## GaN (gallium nitride) in P6₃mc, no. 186, Co on Ga's site at the perfect basal screw dislocation, Burgers vector 1/3⟨11-20⟩, line along ⟨11-20⟩, core structure: shuffle set, in the middle of a six-membered ring, one defect per 12.7 Å of line
r²SCAN results
distance from Co to its nearest atom (in the bulk, charge -1): 2.01 Å
Löwdin charge of Co (in the bulk, charge -1): 1.22 e
Hirshfeld moment of Co (in the bulk, charge -1): 2.50 μB

## Co_i in amorphous Zn₂SiO₄, charge state -1, ground-state site in each structural model, averaged over models
r²SCAN results
remark: this method missed its lab check; a learned potential made the glass
distance from Co to its nearest atom: 2.00 Å